Simulation summary

According to DFT (r2SCAN), a (110)-oriented Sc₂IrPt surface (space group P4/mmm) (film thickness 4.5 Å) (remark: doubtful) has an electronic density of states near the Fermi level (within about 0.2 eV) of 0.634 states/eV per atom.